Computed values

HfC [Fm-3m], dissolved Os, rich limits set by the pure elements or spontaneous vacancies, ignoring other compounds; RPBE on r2SCAN geometries (remark: the same calculation in r2SCAN missed its lab check); equilibrium activation energy for diffusion by the C vacancy mechanism, relative to its most stable site (Hf-rich limit): 4.96 eV; Q (V_C mechanism, equilibrium, C-rich, from the most stable site): 8.32 eV
TaC [Fm-3m], dissolved In, rich limits set by the pure elements or spontaneous vacancies, ignoring other compounds; r2SCAN (remark: this method missed its lab check); equilibrium activation energy for diffusion by the C vacancy mechanism, relative to its most stable site (Ta-rich limit): 6.74 eV; Q (V_C mechanism, equilibrium, C-rich, from the most stable site): 8.63 eV